Simulation summary

As measured, CsC8 (phase not stated) has a formation enthalpy of -20.2 kcal/mol (298 K). We ran DFT-HSE06 on CsC₈ in No. 191 (remark: doubtful: it includes the strain energy of another functional's geometry) and found that its formation energy is -0.10 eV per atom. We ran DFT-PBEsol on NbRuSi in No. 187 (remark: without LO-TO splitting) and found that its highest zone-center phonon frequency is 372 cm⁻¹. We ran DFT-PBEsol on Li₂ZnBr₄ in No. 111 and found that its mean electron effective mass is 0.35 electron masses. When NiZnGe in No. 129 is calculated with DFT-HSE06, the density of states within about 0.2 eV of the Fermi level is 0.388 states/eV per atom. When CaHgSe₂ in No. 166 is calculated with DFT-r2SCAN, the volume is 25.3 Å³ per atom. When Ni3AuIn8 in Pm-3m is calculated with DFT (LDA), the theoretical band gap is 0.00 eV. We ran DFT-PBEsol on Sn₃PbO₈ in No. 6 and found that its hole mass (harmonic mean over directions) is 1.901 m_e, its shear modulus (Hill average) is 52.30 GPa, its Young's modulus (Hill average) is 136.3 GPa, its highest zone-centre vibration of the computed cell is 610.9 cm⁻¹, its energy of mixing from PbO2 and SnO2 in the Pnma structure is 9.872 meV/atom and its Poisson's ratio (Hill average) is 0.303. We ran DFT-r2SCAN on Sr2Sc3InO8 in Cm (+2.25% biaxial strain in the (100) plane, other dimensions held) and found that its energy relative to the unstrained cell is 13.73 meV/atom and its mean in-plane stress, positive in tension is 7.252 GPa. We ran MACE-MPA-0 (machine-learned potential) on TiSe in No. 194 and found that its lowest optical phonon at the zone centre (negative if imaginary) is 163.8 cm⁻¹. We ran DFT-r2SCAN on In₃P₂As in No. 164 and found that its formation energy is -0.12 eV per atom. We ran DFT-HSE06 on KLa₂NbO₆ in No. 12 (-1% (001) biaxial strain) (remark: without LO-TO splitting) and found that its highest zone-center phonon frequency is 814 cm⁻¹. When InCuSb in No. 216 is calculated with DFT (LDA), the lowest optical phonon at the zone centre (negative if imaginary) is 110.7 cm⁻¹. When Fr2MoCuI6 in Fm-3m is calculated with BEEF-vdW (remark: not the ground state), the lowest optical phonon at the zone centre (negative if imaginary) is -49.82 cm⁻¹. We ran rVV10 on In₃Ga₃SeS₂Te₃ in No. 1 and found that its bulk modulus is 24 GPa. We ran DFT-PBEsol on FrRbAg₂Te₂ in No. 164 (under +2.25% shear between [11-20] and [1-100]) (remark: without LO-TO splitting) and found that its highest zone-center phonon frequency is 141 cm⁻¹. We ran DFT-r2SCAN on Li3Lu2ScPt3Ge3 in Imm2 and found that its formation energy is -0.93 eV per atom. When FeSi₂ in No. 225 is calculated with PBEsol+DMFT, the largest lasting moment of a d shell in the paramagnet is 0.298 μB, the largest instantaneous moment of a d shell is 1.601 μB and the mass enhancement of the quasiparticles is 1.339. We ran DFT-HSE06 on Sc₃Ru₃Ge₂Si in No. 189 and found that its theoretical band gap is 0.00 eV. We ran DFT-PBEsol on ordered MgMnSi₀.₇₅Ge₀.₂₅ in No. 107 (+1% strain applied along the [110] axis) (remark: not the ground state) and found that its net magnetic moment is 0.56 μB per atom. When ordered Mg₀.₅Hg₀.₅S₀.₂₅Se₀.₇₅ in No. 156 (-3% (10-10) biaxial strain) is calculated with DFT-PBEsol (remark: without LO-TO splitting), the highest zone-center phonon frequency is 348 cm⁻¹. When Ti₃HfC₃N in No. 38 is calculated with DFT-PBEsol, the formation energy is -1.18 eV per atom. We ran DFT-r2SCAN on Cs₃Au₂Cl₂Br₃ in No. 139 and found that its volume is 37.3 Å³ per atom. We ran WC on SrRh₂P₂ in No. 139 (fixed BaRh₂P₂ cell) and found that its theoretical band gap is 0.00 eV. We ran DFT-r2SCAN on Li₄CuNBrCl in No. 44 (-0.5% (010) biaxial strain) and found that its theoretical band gap is 1.45 eV. When Si5C3Ge2 in I-4m2 (+0.8% biaxial strain in the (001) plane) is calculated with DFT-PBEsol, the lowest optical phonon at the zone centre (negative if imaginary) is 70.89 cm⁻¹. We ran DFT-r2SCAN on AgZn₂AlSe₂S₂ in No. 42 and found that its volume is 22.0 Å³ per atom. When ordered AlSb₀.₆As₀.₄ in No. 8 is calculated with DFT-HSE06, the volume is 26.6 Å³ per atom. We ran PET-OMat-S (machine-learned potential) on TiSi5C6 in P3m1 and found that its bulk modulus is 195 GPa. When Ge₃Si₆C in No. 8 (+1.5% strain applied along the [001] axis) is calculated with DFT-HSE06, the theoretical band gap is 0.58 eV. We ran DFT-PBEsol on CaSc₂Ru in No. 123 and found that its lowest optical phonon at the zone centre (negative if imaginary) is 77.94 cm⁻¹. We ran DFT-r2SCAN on Ga₄NP₂As in No. 8 (+2.4% (001) biaxial strain) and found that its lowest optical phonon at the zone centre (negative if imaginary) is 80.99 cm⁻¹. When Sc₃AsS₂Se₄ in No. 8 is calculated with rVV10, the mean electron effective mass is 0.75 electron masses.